WMo3Te2Se6 (P-6m2) by HSE06 hybrid DFT -> computed band gap E<sub>g</sub> 0.89 eV